Crystal, Case, Functional, Remark, Vertical ionisation energy (VIE) [eV], IE_ad [eV], Vertical electron affinity [eV], Adiabatic electron affinity E_ea [eV], First VDE of the corresponding monoanion [eV]
gaseous GeMe2(SiH3), name: dimethyl(silyl)germanium, PBE0-D3(BJ)//ωB97X-D3(BJ), not checked against measurements, 7.33, 6.51, 0.78, 1.54, 2.13